TiNbAl6 (space group Cmme), at 4 GPa / LDA (VWN) / N(E) within ~0.4 eV of EF 0.309 states/eV per atom
Fe7Pt2Pd5 (space group P4/mmm), on the lattice of Fe7Pt2Ni5 / LDA / N(E) within ~0.4 eV of EF 0.971 states/eV per atom / DOS spin polarization near EF -9.18 % / max. atomic spin moment ms 2.581 μB
Ga₂Ni₃Sc (space group P6₃/mmc) / HSE06 / N(E) within ~0.4 eV of EF 0.341 states/eV per atom / polycrystalline shear modulus in the Voigt-Reuss-Hill approximation 73.10 GPa / Hill Young's modulus EH 187.4 GPa / elastic constant C11 262.0 GPa / elastic constant C12 110.8 GPa / elastic constant C13 87.23 GPa
Ba3MnSb2O6 (space group P-3m1), at 9 GPa / PBEsol / N(E) within ~0.4 eV of EF 0.187 states/eV per atom / DOS spin polarization near EF 37.30 % / max. atomic spin moment ms 3.741 μB
Rh2O3(II)-type Fe₂O₃ (space group Pbcn) / vdW-DF2 / N(E) within ~0.4 eV of EF 1.255 states/eV per atom / DOS spin polarization near EF -22.27 % / max. atomic spin moment ms 3.487 μB; vs measured: Fe2O3 (α, corundum, R-3c): ordered moment 5 μB (for Fe, approximate, neutron diffraction)
GeSb (space group Pmna), constrained to the SnSb lattice / AM05 (remark: doubtful) / N(E) within ~0.4 eV of EF 0.537 states/eV per atom
Al₆Ni₅ (space group Immm), biaxially strained by -1% in the (001) plane / vdW-DF-cx / N(E) within ~0.4 eV of EF 0.400 states/eV per atom
Sr4Pd3Au5Sn2Ge6 (space group Fmm2) / HSE06 / N(E) within ~0.4 eV of EF 0.353 states/eV per atom
Ba2Nb3O8 (space group C2/m), on the lattice of Ba2Ir3O8 / PBEsol / N(E) within ~0.4 eV of EF 0.427 states/eV per atom
Ni₂Sc₇Te₂ (space group Imm2), +3% [100] uniaxial strain / r2SCAN / N(E) within ~0.4 eV of EF 0.871 states/eV per atom / E_strain 5.626 meV atom⁻¹ / uniaxial stress (tension positive) 2.611 GPa
Ga7Bi3As2Sb2 (space group R3m) / WC / N(E) within ~0.4 eV of EF 0.091 states/eV per atom
CrN₂W (space group Cm), biaxially strained by -2.25% in the (001) plane / LDA / N(E) within ~0.4 eV of EF 0.625 states/eV per atom / max. atomic spin moment ms 1.222 μB
CaIr₃RhSr (space group R-3m) / BLYP / N(E) within ~0.4 eV of EF 1.008 states/eV per atom
Br₂Pt (space group Pa-3), constrained to the PdBr₂ lattice / LDA / N(E) within ~0.4 eV of EF 0.490 states/eV per atom / polycrystalline shear modulus in the Voigt-Reuss-Hill approximation 13.47 GPa / Hill Young's modulus EH 38.80 GPa / elastic constant C11 119.0 GPa / elastic constant C12 102.2 GPa / elastic constant C44 18.52 GPa
CaO₈SrY₂ (space group Cm) / r2SCAN / N(E) within ~0.4 eV of EF 0.959 states/eV per atom
K4NiO4 (space group C2/m), no spin / r2SCAN / N(E) within ~0.4 eV of EF 1.184 states/eV per atom / energy with respect to the ferromagnetically initialized state 683.3 meV per Ni atom
InSb (space group Cmcm), biaxially strained by -1% in the (010) plane / r2SCAN / N(E) within ~0.4 eV of EF 0.368 states/eV per atom / E_strain 1.514 meV atom⁻¹ / mean in-plane stress (negative in compression) -0.903 GPa
CoLa₂O₄ (space group Cmce) / LDA / N(E) within ~0.4 eV of EF 0.361 states/eV per atom / DOS spin polarization near EF -58.68 % / max. atomic spin moment ms 1.602 μB; vs measured: ordered moment 2.9 μB (for Co)
Ge₃Sc₂Se₃Te₃ (space group R3m) / LDA / N(E) within ~0.4 eV of EF 0.234 states/eV per atom
CSc₂Sr₄ (space group I4₁/amd) / TASK / N(E) within ~0.4 eV of EF 1.594 states/eV per atom
Ge₆PbTe₈ (space group R-3) / rev-vdW-DF2 / N(E) within ~0.4 eV of EF 0.394 states/eV per atom
NPbScTi (space group P6₃mc) / TM / N(E) within ~0.4 eV of EF 0.551 states/eV per atom
GePb₄Si₇ (space group P3m1), at p = 2 GPa / PBEsol / N(E) within ~0.4 eV of EF 0.433 states/eV per atom
Fe₂Sn (space group P-3m1), ferromagnetically ordered / r2SCAN / N(E) within ~0.4 eV of EF 0.711 states/eV per atom / DOS spin polarization near EF -55.10 % / max. atomic spin moment ms 2.869 μB